Simulation summary

* Zr₆Fe₂Ag (Immm): r²SCAN minimum Fe–Fe interatomic distance 2.43 Å, nearest-neighbour Zr–Fe distance 2.55 Å, nearest-neighbour Zr–Ag distance 2.89 Å
* V₁₂As₇ (P-6): r²SCAN nearest-neighbour V–As distance 2.44 Å